Calculated properties

r2SCAN meta-GGA gives Ag4(SO4)Te [P213] a density of 6.51 g/cm³ and a cohesive energy of 3.56 eV/atom.